At the DFT (r2SCAN) level, Ta₅NbN₆ (space group I4/mmm) (remark: doubtful: the cell and its end members may not have kept one structure) shows a ΔE_mix vs. Pm-3m NbN and Pm-3m TaN of -2.664 meV per atom. According to r²SCAN+SOC, TaNb2N3 (space group P4/mmm) (remark: doubtful: the cell and its end members may not have kept one structure) has a ΔE_mix vs. Pm-3m NbN and Pm-3m TaN of -3.587 meV per atom.